Simulation summary

[r²SCAN] Ru3PdGa4 intermetallic (No. 123), (104) face: work function = 4.77 eV
[r²SCAN+rVV10] Nb3Se2 (I4/mmm), (001) surface: work function = 4.05 eV